First-principles data

Formula, Symmetry, Case, Theory, Remark, Result
orthorhombic Ba2Sr2SeTe3, "Cmmm, #65", -, DFT (LDA), -, direction-averaged hole mass mh (harmonic mean) 0.411 m₀
orthorhombic CaCu2O4, "Pmna, #53", "point defect Zn(Cu), 1-in-8 replacement", DFT-r2SCAN, -, net μ_spin per cell 1 Bohr magnetons; max. atomic spin moment ms 0.212 Bohr magnetons
cubic Cu3Sn (111) surface, "Pm-3m, #221", t_film = 4.4 Å, DFT-r2SCAN, -, electronic density of states near the Fermi level (within about 0.2 eV) 0.530 states/eV per atom
cubic Ti2Ir6B, "Fm-3m, #225", "point defect Nb(Ti), 1-in-8 replacement", DFT-PBEsol, -, ΔE_sub 0.81 eV
NiHfAs2, -, "(001) film, about 13 Å thick (on the ordered crystal's own axes), with Bi for the outermost As", optB86b-vdW, -, electronic density of states near the Fermi level (within about 0.2 eV) 0.432 states/eV per atom
monoclinic Pb7S5SeTe, "Cm, #8", "point defect Cu(i)^{0}, supercell size: 42 atoms", DFT-HSE06, -, theoretical largest eigenvalue gap in the neighborhood of the Fermi level 0.877 eV; theoretical ε(lowest unoccupied) − ε(highest occupied) 0.000 eV
monoclinic Zr2VCo2Cu, "C2/m, #12", -, DFT-HSE06, -, theoretical energy band gap 0.00 eV
orthorhombic RuIr3O8, "Immm, #71", "point defect V(O)^{0} (site 1 of 3), 24-atom supercell, referenced to the pure elements", DFT-r2SCAN, -, formation energy E_f 3.79 eV
orthorhombic La4Pt3Zn, "Pmm2, #25", "point defect V(Pt)^{0} (site 1 of 3), supercell size: 32 atoms", DFT-r2SCAN, -, electronic density of states near the Fermi level (within about 0.4 eV) 0.804 states/eV per atom
orthorhombic YTaN2O (010) surface, "Pmc2_1, #26", t_film = 18.4 Å, r²SCAN+D3(BJ), -, electron affinity 2.61 eV
monoclinic SnGe2SiO8, "P2/m, #10", "point defect V(Si)^{0}, supercell size: 48 atoms", DFT-PBEsol, "doubtful: the moment doesn't fit the electron count, so bands are partly filled on this k-mesh", net μ_spin per cell 3.889 Bohr magnetons; max. atomic spin moment ms 0.461 Bohr magnetons
IrPd2Te6, P-31m, -, DFT-PBEsol, -, bulk elastic modulus 68 GPa
In7GaSe8, Cm, "sheet, 2 layers", r²SCAN+D3(BJ), -, cleavage energy Ecl 0.28 J/m²
Ti2CdC MAX phase, -, -, SOGGA, -, electronic density of states near the Fermi level (within about 0.4 eV) 0.687 states/eV per atom
Y4Au3Zn, Pmm2, "neutral Y-on-Au antisite (site 2 of 3), 32-atom cell", DFT-r2SCAN, -, electronic density of states near the Fermi level (within about 0.4 eV) 0.815 states/eV per atom
GeSeO, P31, -, DFT-HSE06, -, density ρ 4.355 g/cm^3; avg. NN distance rNN 1.953 Å; a-axis lattice constant 5.875 Å; cell length c 6.413 Å; Se–neighbour distance averaged over the 2 closest atoms 2.350 Å
rhombohedral In2CrAlO6, "R3, #146", -, DFT-HSE06, -, magnetic moment per atom 0.30 μ_B/atom
orthorhombic LaPdIn2 (001) surface, "Cmcm, #63", t_film = 14.9 Å, DFT-HSE06, -, work function 3.88 eV
tetragonal zircon bismuth vanadate, "I4_1/amd, #141", "point defect Co(Bi), 1-in-8 replacement", DFT-r2SCAN, doubtful: the result may have an error that comes from the set-up or the analysis, average nearest-neighbor distance at the 8-coordinate dopant site 2.308 Å
NaInSe2, R-3m, "Pb substituting for In, 1 in 7", DFT (LDA), doubtful: it includes the strain energy of another functional's geometry, ΔE_sub 1.01 eV
rhombohedral Ta7Cr6 (10-11) surface, "R-3m, #166", t_film = 4.2 Å, DFT-PBEsol, -, work function 4.10 eV
Ti3CoS6, R-3, "(11-20) surface, 5.7 Å film", DFT-HSE06, doubtful: it includes the strain energy of another functional's geometry, specific surface energy 0.62 J/m²
AlP3, -, "(10-11)-cut slab, thickness of about 10 Å, with substitution of the outermost Al by In", DFT-r2SCAN, -, IP 4.11 eV
rhombohedral PtAgCu5Al, "R3m, #160", "point defect Pb(Ag), 1-in-4 replacement", DFT-r2SCAN, -, electronic density of states near the Fermi level (within about 0.4 eV) 0.313 states/eV per atom
tetragonal Ti2W2N3, "I4/mmm, #139", "point defect W(i)^{0}, supercell size: 35 atoms", DFT-HSE06, -, electronic density of states near the Fermi level (within about 0.4 eV) 0.319 states/eV per atom
orthorhombic HfSnO4, "Cmmm, #65", "point defect Sb(Sn), 1-in-8 replacement", DFT-r2SCAN, -, a-axis lattice constant 6.791 Å; lattice parameter b 6.839 Å; cell length c 3.210 Å; average nearest-neighbor distance at the 6-coordinate dopant site 2.092 Å; relative change in mean atomic volume 0.561 %
tetragonal Ru4Al3B2, "P4/mmm, #123", "point defect V(Al)^{0} (next to 8 Ru), supercell size: 36 atoms", DFT-PBEsol, -, electronic density of states near the Fermi level (within about 0.4 eV) 0.446 states/eV per atom
tetragonal Sr2PtZn3Ga4, "P-4m2, #115", -, DFT-HSE06, -, electronic density of states near the Fermi level (within about 0.4 eV) 0.369 states/eV per atom
orthorhombic TaVB3, "Cmcm, #63", "point defect B(V)^{0}, supercell size: 50 atoms", DFT-r2SCAN, -, "avg. 1NN radial relaxation around the defect (+ outward, − inward) 0.024 Å; largest displacement of a host atom 0.189 Å"
Pt2Pd7, P-31m, -, EAM (force field), without LO-TO splitting, highest optical phonon frequency at Γ 192 cm⁻¹
orthorhombic CdHg3SSe3, "Amm2, #38", -, DFT-PBEsol, -, formation energy per atom -0.31 eV per atom
corundum-type V2O3, R-3c, "Mn substituting for V, 1 in 16", r²SCAN+rVV10, -, electronic density of states near the Fermi level (within about 0.4 eV) 0.453 states/eV per atom; spin polarisation in the vicinity of the Fermi level 99.24 %; net μ_spin per cell 34 Bohr magnetons; max. atomic spin moment ms 4.035 Bohr magnetons